compound  space group  system  method  result
Y6Te2S  C2/m  on the lattice of In6Te2S  r²SCAN  mean distance to the nearest neighbour 2.908 Å; mean distance from the Y site to its 6 nearest neighbours 3.278 Å
Y₃ScGa₄O₁₂  Pm  -  r2SCAN+D3(BJ)  volume 10.7 Å³/atom
Nb2In  Cmcm  -  PBEsol  density 8.962 g/cm³; mean distance to the nearest neighbour 2.839 Å; lattice constant a 3.493 Å; lattice constant b 13.81 Å; lattice constant c 4.618 Å; mean distance from the Nb site to its 12 nearest neighbours 3.016 Å
TiPt₄Al₃  P4/mmm  -  BLYP  density of states within about 0.2 eV of the Fermi level 0.477 states/eV per atom
SrLa₂Ag₃Au₃  P6̄2m  with the lattice vectors of SrLa₂Cu₃Ag₃  WC  density of states within about 0.2 eV of the Fermi level 0.591 states/eV per atom
Au5Ag  P-62m  -  PBEsol  formation energy -0.02 eV/atom
TeSeO₄  Ima2  (100)-plane biaxial strain: -4.5%  HSE06  theoretical band gap 3.82 eV
InGa₆N₇  R3m  -1% axial strain in the [11̄00] direction  PBEsol  hole mass (harmonic mean over directions) 0.516 m_e; energy relative to the unstrained cell 0.975 meV/atom; uniaxial stress, positive in tension -2.489 GPa